Crystal; Case; Theory; Harmonic frequency of the highest-energy normal mode [1/cm]
[MoO(H₂O)₅]²⁺ complex in water; S = 0 state in a distorted octahedral environment; B3LYP-D4/C-PCM with no outer waters; 3824
[CrO₂(OH)₂] dissolved in water; tetrahedral coordination, spin singlet; B3LYP-D4/C-PCM with no outer waters; 3702
aqueous [In(C2H7NO)(H2O)4]³⁺; "octahedral, singlet, ligand bound by 1 alcohol OH and 1 amine N, protonated at coordinated alcohol O; ligand, in any protonation state: ethanolamine"; B3LYP-D4/C-PCM with no outer waters; 3794
C₂H₈O₇P₂ (solvent: water); "singlet, closed by a hydrogen bond from an acidic OH to another of its oxygens, protonated at alcohol O and phosphoryl O ×4; ligand, in any protonation state: 1-hydroxyethane-1,1-diphosphonate"; B3LYP-D4/C-PCM with no outer waters; 3749
aqueous [W(OH)4(H2O)2]; distorted octahedral, triplet; B3LYP-D4/C-PCM with no outer waters; 3812
aqueous HP2O7³⁻; "singlet, protonated at phosphoryl O; ligand, in any protonation state: pyrophosphate"; B3LYP-D4/C-PCM with no outer waters; 3768
[Ni(C₄H₄O₆)(H₂O)₅] dissolved in water; "octahedral, triplet, ligand bound by 1 carboxyl O, protonated at alcohol O ×2; ligand, in any protonation state: L-tartrate"; B3LYP-D4/C-PCM with no outer waters; 3824
[ZrCl₃(H₂O)₄]⁺(aq); pentagonal-bipyramidal geometry, singlet state; B3LYP-D4/C-PCM with no outer waters; 3817
[AuCl₃(OH)]⁻ dissolved in water; singlet with a square-planar ligand arrangement; B3LYP-D4/C-PCM with no outer waters; 3744
aqueous [MnF3(H2O)3]; octahedral, quintet; B3LYP-D4/C-PCM with no outer waters; 3829
aqueous [PdCl3(OH)]²⁻; square planar, singlet; B3LYP-D4/C-PCM with no outer waters; 3759
[GaCl₄]⁻ dissolved in water; tetrahedral coordination, spin singlet; B3LYP-D4/C-PCM with no outer waters; 356
[CrCl₄(OH)(H₂O)]2- in aqueous media; six-coordinate octahedral, total spin 3/2; B3LYP-D4/C-PCM with no outer waters; 3777
[GeCl₂(OH)₂(H₂O)] dissolved in water; trigonal bipyramid, spin singlet; B3LYP-D4/C-PCM with no outer waters; 3789
[Ga(C₄H₅NO₄)(H₂O)₃]⁺(aq); "octahedral, singlet, ligand bound by 1 amine N and 2 carboxyl O; ligand, in any protonation state: L-aspartate"; B3LYP-D4/C-PCM with no outer waters; 3791
[TeOF₂(OH)₃]⁻ dissolved in water; six-coordinate octahedral, total spin 0; B3LYP-D4/C-PCM with no outer waters; 3735
C₂H₄O₂S (solvent: water); "singlet, protonated at carboxyl O and thiol S; ligand, in any protonation state: thioglycolate"; B3LYP-D4/C-PCM with no outer waters; 3692
aqueous [Cu(SO3)(H2O)3]; "square pyramidal, doublet, ligand bound by 2 O; ligand, in any protonation state: sulfite"; B3LYP-D4/C-PCM with no outer waters; 3835
[SiO(H₂SiO₄)(H₃SiO₄)(OH)]2- in aqueous media; "tetrahedral, singlet, ligand bound by 2 O, protonated at O ×5; ligand, in any protonation state: silicate"; B3LYP-D4/C-PCM with no outer waters; 3821
[ReO₄]⁻ dissolved in water; tetrahedral coordination, spin singlet; B3LYP-D4/C-PCM with no outer waters; 987
[MoOF(OH)₃]⁻ dissolved in water; distorted square pyramidal, doublet; B3LYP-D4/C-PCM with no outer waters; 3764
[ScF(H₂O)₅]²⁺ complex in water; six-coordinate octahedral, total spin 0; B3LYP-D4/C-PCM with no outer waters; 3837
[Ga(NO₂)(H₂O)₅]²⁺ complex in water; "octahedral, singlet, ligand bound by 1 O; ligand, in any protonation state: nitrite"; B3LYP-D4/C-PCM with no outer waters; 3785
[In(C₂H₃N₃)(OH)(H₂O)₄]²⁺ complex in water; "octahedral, singlet, ligand bound by 1 ring N, protonated at ring N; ligand, in any protonation state: 1,2,3-triazole"; B3LYP-D4/C-PCM with no outer waters; 3806
[Hf(C₂H₃O₂)(OH)₅]2- in aqueous media; "distorted pentagonal bipyramidal, singlet, ligand bound by 2 carboxyl O; ligand, in any protonation state: acetate"; B3LYP-D4/C-PCM with no outer waters; 3836
[ZrCl₃(OH)(H₂O)₂] dissolved in water; S = 0 state in a distorted octahedral environment; B3LYP-D4/C-PCM with no outer waters; 3870
aqueous C10H8N2; "singlet; ligand, in any protonation state: 2,2′-bipyridine"; B3LYP-D4/C-PCM with no outer waters; 3219
[Mn(NH₂OH)(H₂O)₅]²⁺ complex in water; "octahedral, sextet, ligand bound by 1 O on N, protonated at amine N; ligand, in any protonation state: hydroxylamine"; B3LYP-D4/C-PCM with no outer waters; 3832
[SnCl₂(OH)₂]2- in aqueous media; disphenoidal, singlet; B3LYP-D4/C-PCM with no outer waters; 3752
aqueous [Ir(NH3)(H2O)5]³⁺; octahedral, singlet; B3LYP-D4/C-PCM with no outer waters; 3773
[Ru(NO₃)(H₂O)₅]⁺(aq); "octahedral, singlet, ligand bound by 1 O; ligand, in any protonation state: nitrate"; B3LYP-D4/C-PCM with no outer waters; 3801
H₂NSO₃(1−) (solvent: water); "singlet; ligand, in any protonation state: sulfamate"; B3LYP-D4/C-PCM with no outer waters; 3570